Computed values

We ran RPBE ΔSCF on r²SCAN+rVV10 geometries on an F atom (bonded to W, and to Mo of the surface; one of 3 alike) of intact adsorbed WF6 on bare (110)-oriented molybdenum surface (areal coverage of 0.89 per square nanometer) (remark: not checked against measurements; partly dissociated, with a bond stretched by over 18%; at best metastable, as a reacted form is lower) and found that its F 1s XPS chemical shift referenced to F bonded to W in the free WF6 molecule after addition of the adsorbate-free surface's work function is -3.97 eV. When Co at the Σ9 (221)[1-10] symmetric tilt grain boundary in fcc Rh (one solute atom per 0.87 nm²) is calculated with r2SCAN meta-GGA (remark: only its sign was checked against measurements; the host has moments that may be an artifact), the solute-induced change in the work of separation per solute atom in the Rice-Wang model, lowest-energy site on either fracture surface (negative = embrittling) is -0.21 eV and the ΔW_sep (solute at its lowest-energy fracture-surface site) is -0.04 J/m². When vacancy-assisted Fe migration in NiAl (No. 221) (substitutional on the Ni site, paired with V_Ni) is calculated with optB86b-vdW on r²SCAN geometries, the magnetic moment of the iron atom in the minimum-energy configuration is 0.48 μB. We ran PBE0-D3(BJ)/SMD//B3LYP-D4 with no outer waters on the aqueous equilibrium [Fe(H2O)6]³⁺ + C4H4O4²⁻ ⇌ [Fe(C4H5O4)(OH)(H2O)4]⁺ + H2O (ligand, in any protonation state: succinate) (remark: the same calculation in ωB97M-V/SMD missed its lab check; the method's mean absolute error on like measurements is 8.8 log units) and found that its log10 of the association constant at 25 °C is 28.1. We ran r2SCAN meta-GGA on an O atom (bonded to 2 Ga and 1 Zn; 3.23 Å from the defect) at an O vacancy (charge 0; the missing O was bonded to 1 In, 1 Ga and 2 Zn; nearest metals Ga at 1.6 Å, Zn at 1.8 Å, In at 2.2 Å, Zn at 2.6 Å and Ga at 3.5 Å) in a-InGaZnO4 at a low density of 5.53 g/cm³ (remark: not checked against measurements; a learned potential made the glass; with the core hole its sign may differ) and found that its O 1s binding energy shift in the initial-state approximation, relative to the O mean in the pristine film is 0.00 eV and its initial-state O 1s core-level shift (CLS) from the same atom's binding energy in the pristine structure is -0.12 eV. When a surface C atom (bonded to 3 H, and to C of the adsorbate; 1.2 Å below the adsorbate-free surface's top heavy atom) beside reacted CF3COOH (turned into C3H4F3O2 (with CH3 from the slab, on Si)) on α-cristobalite SiO2(101) with 2.4 OSiMe3 and 2.4 OH per nm² (coverage 0.61 per nm²) is calculated with r²SCAN ΔSCF on r²SCAN+rVV10 geometries (remark: its lab check passed, but had no case like this; one of several forms of this termination; other products may be lower), the C 1s core-electron binding energy (CEBE) from the adsorbate-free substrate's vacuum level on a scale anchored to one measured line is 289.63 eV. When the reaction Ta(N(CH3)2)5* + H* → Ta(N(CH3)2)4* + HN(CH3)2* on Si-terminated TaSi2(10-12) is calculated with harmonic transition-state theory on rev-vdW-DF2 (remark: this method missed its lab check on barriers; the saddle is only one stage's, and another may be higher; DFT didn't follow the whole path), the log10 of the forward rate constant in s⁻¹ at 200 °C, per site at unit coverages is 6.6, the log10 of the forward rate constant in s⁻¹ at 300 °C, per site at unit coverages is 7.6, the log10 of the forward rate constant in s⁻¹ at 400 °C, per site at unit coverages is 8.3 and the common logarithm of the rate constant of the back reaction in s⁻¹ per site, at 300 °C and unit coverages is -1.7. When the gas-phase reaction Ti(N(CH3)2)4 + Si(NH2)4 → Ti(NHSi(NH2)3)(N(CH3)2)3 + HN(CH3)2 (second reactant: a molecular model of an amino group; surface modeled: silicon nitride) is calculated with PW6B95-D3(BJ)//ωB97X-D3(BJ) (remark: not checked against measurements; the new group bends back onto the metal, which a surface may not allow), the ΔH_r(T = 298 K) is -14.0 kJ/mol.